Calculated properties

According to PBE+D3(BJ), Si2CGe (P3m1, No. 156) has a computed band gap of 0.0 eV.